Computed values

palladium monosilicide (Pnma), MnP-type phase, lattice parameters b < a < c, shear deformation in the (101)[010] system with relaxation of the other stresses / RPBE (remark: not checked against measurements) / critical engineering shear strain at the stress peak 14.9 %